Simulation summary

Formula, Space group, System, Theory, Mg binding energy (one added atom) [eV], Insertion voltage for a single Mg atom [V], Volume occupied by a single inserted Mg atom [Å^3], net cell magnetic moment change ΔM for one added Mg atom [μ_B]
half-Heusler MgNiBi, F-43m, Mgᵢ, r²SCAN, -0.59, -0.29, 15.1, 0.00